{"compound": "calcite CaCO3", "space_group": "R-3c", "system": "+2.25% biaxial strain in the (10-10) plane, other dimensions held", "method": "DFT (LDA)", "strain energy per atom [meV per atom]": 7.263, "average in-plane stress (σxx + σyy)/2 (tensile > 0) [GPa]": 4.211}
{"compound": "delafossite silver aluminate", "space_group": "R-3m", "system": "+1.6% isotropic strain within the (0001) plane", "method": "DFT (r2SCAN)", "strain energy per atom [meV per atom]": 6.271, "average in-plane stress (σxx + σyy)/2 (tensile > 0) [GPa]": 5.821}
{"compound": "LiO", "space_group": "P-62m", "system": "+1% uniaxial strain along [1-100]", "method": "optB88-vdW", "strain energy per atom [meV per atom]": 0.397, "σ (uniaxial, tension positive) [GPa]": 1.516}
{"compound": "chalcopyrite magnesium germanium phosphide", "system": "+0.75% [100]/[001] shear strain", "method": "DFT (r2SCAN)", "strain energy per atom [meV per atom]": 0.196, "shearing stress [GPa]": 0.380}
{"compound": "cubic ordered Mg0.25Zn0.75S", "space_group": "P-43m", "system": "-1.5% isotropic strain within the (001) plane", "method": "DFT (r2SCAN)", "strain energy per atom [meV per atom]": 2.640, "average in-plane stress (σxx + σyy)/2 (tensile > 0) [GPa]": -1.326}
{"compound": "rhombohedral ordered Hg0.4Cd0.6S0.8Se0.2", "space_group": "R3m", "system": "+3% isotropic strain within the (0001) plane", "method": "DFT (LDA)", "strain energy per atom [meV per atom]": 13.35, "average in-plane stress (σxx + σyy)/2 (tensile > 0) [GPa]": 2.790}
{"compound": "monoclinic ordered In1.5Ga0.5NAs", "space_group": "Cm", "system": "+1% (010) biaxial strain, out-of-plane dimension fixed", "method": "GAM", "strain energy per atom [meV per atom]": 2.018, "average in-plane stress (σxx + σyy)/2 (tensile > 0) [GPa]": 1.603}
{"compound": "SbNbO4", "space_group": "Cmc21", "system": "-1.6% biaxial strain in the (001) plane", "method": "DFT (r2SCAN)", "strain energy per atom [meV per atom]": 5.188, "average in-plane stress (σxx + σyy)/2 (tensile > 0) [GPa]": -3.756}
{"compound": "B3 zinc oxide", "system": "+1.12% [001]/[110] shear strain", "method": "PBEsol+D3(BJ)", "strain energy per atom [meV per atom]": 0.280, "shearing stress [GPa]": 0.683}
{"compound": "rhombohedral ordered In0.6Al0.4P0.4Sb0.6", "space_group": "R3m", "system": "ε_[1-100] = +1.5%, uniaxial", "method": "HSEsol", "strain energy per atom [meV per atom]": 1.699, "σ (uniaxial, tension positive) [GPa]": 1.200}
{"compound": "β-MoB", "space_group": "Cmcm", "system": "+1.6% biaxial strain in the (001) plane", "method": "MACE-MPA-0 (machine-learned potential)", "strain energy per atom [meV per atom]": 10.98, "average in-plane stress (σxx + σyy)/2 (tensile > 0) [GPa]": 10.22}
{"compound": "SiGe", "space_group": "R-3m", "system": "+1.5% biaxial strain in the (0001) plane, other dimensions held", "method": "GFN1-xTB (tight binding)", "strain energy per atom [meV per atom]": 5.737, "average in-plane stress (σxx + σyy)/2 (tensile > 0) [GPa]": 2.525}
{"compound": "Mg4SnSe2Te3", "space_group": "R3m", "system": "-2% biaxial strain in the (0001) plane", "method": "DFT (PBEsol)", "strain energy per atom [meV per atom]": 6.052, "average in-plane stress (σxx + σyy)/2 (tensile > 0) [GPa]": -2.014}
{"compound": "triclinic Ga1 O1 P1 S3", "space_group": "P1", "system": "ε_[001] = +2.4%, uniaxial", "method": "vdW-DF", "strain energy per atom [meV per atom]": 0.992, "σ (uniaxial, tension positive) [GPa]": 0.610}
{"compound": "monoclinic scandium vanadate (ScVO4)", "space_group": "P2/c", "system": "ε_[010] = -0.8%, uniaxial", "method": "DFT (r2SCAN)", "strain energy per atom [meV per atom]": 0.280, "σ (uniaxial, tension positive) [GPa]": -1.068}
{"compound": "tetragonal ordered CuIn0.5Al0.5Se2", "space_group": "I-4", "system": "-0.75% isotropic strain within the (001) plane", "method": "DFT (LDA)", "strain energy per atom [meV per atom]": 0.651, "average in-plane stress (σxx + σyy)/2 (tensile > 0) [GPa]": -0.583}